amorphous SiO2 with 4.1 OH groups/nm², O atom (in a molecule with no bond to the surface; bonded to H and C; donating an H bond to O) of intact adsorbed EtCOOH, at a coverage of 0.69/nm²
functional: PBEsol ΔSCF on r²SCAN+rVV10 geometries
remark: its lab check passed, but had no case like this; one small patch, and a learned potential made the glass; the surface is metastable, as it has a lower form
core-level O 1s binding energy (from the vacuum level of the adsorbate-free surface, calibrated to one measured line): 539.13 eV
core-level O 1s binding-energy shift (relative to the substrate's own line): 0.96 eV